Calculated properties

When Sc at the Mg position adjacent to Sc at the Mg position (Sc(Mg)–Sc(Mg)) in MgO [Fm-3m] (charge +1, spin 1/2, about D2h symmetry, nucleus: O with 5 Mg at 2.09 to 2.13 Å and 1 Sc at 2.17 Å, 2.17 Å from the atom with the most spin, mean of 4 alike) is calculated with PBEsol on HSE06 geometries, the isotropic ¹⁷O hyperfine constant A_iso is 0.90 MHz, the ¹⁷O dipolar hyperfine coupling T (A∥ = a_iso + 2T) is -2.08 MHz, the electric quadrupole interaction constant eQV_zz/h of O-17 is -0.37 MHz and the N↑ − N↓ in the atom's Voronoi cell is 0.018 electrons. When La at the Hf position (La(Hf)) in zircon-type HfSiO₄ (charge +1, spin 1, about C1 symmetry, nucleus: O with 1 Si at 1.60 Å, 1 Hf at 2.12 Å and 1 La at 2.44 Å, 2.41 Å from the atom with the most spin) is calculated with r2SCAN on HSE06 geometries (remark: the defect's images may have set the spin's place; in a test radical the isotropic part was over 25% off the all-electron value), the isotropic ¹⁷O hyperfine constant A_iso is -5.41 MHz and the ¹⁷O dipolar hyperfine coupling T (A∥ = a_iso + 2T) is -9.39 MHz.